DFT results

Zr2CoH5 in P4/ncc was studied in r2SCAN, where its optical absorption per unit volume of a small spherical particle in water between 400 and 700 nm equals 16 μm²/μm³ and its optical absorption per unit volume of a small spherical particle in water between 700 and 1350 nm equals 6.2 μm²/μm³. Within r2SCAN shifted to the HSE06 gap, MnRaH9 in P63/mmc is found to have a RI (long-wavelength limit) of 1.92, a clamped-ion dielectric permittivity ε(∞) of 3.69, a real refractive index (589 nm) of 1.97, a long-wavelength birefringence of 0.047, a Δn(589 nm) of 0.052 and a ν_d of 28.